DFT results

[PBEsol] TaRu2Rh (#123), neutral Ru antisite on the Rh site (RuRh), 32-atom host supercell: near-Fermi-level density of states (DOS, window half-width ≈ 0.4 eV) = 0.958 states/eV per atom